[RPBE] Mo adatom on the Si-terminated (112) surface of C11b MoSi2, surface atoms displaced to the lowest-energy structure found in the as-cut cell (remark: the same calculation in r2SCAN missed its lab check on pure metals' adatoms; a lower path may exist; may depend on the cell's size; uses lower magnetic states in which it wasn't relaxed; this form of the face wouldn't be stable in equilibrium): migration barrier (along [11-1]) = 1.41 eV, migration barrier (across [11-1]) = 1.51 eV, migration barrier counted from the lowest metastable state on its path (across [11-1]) = 0.70 eV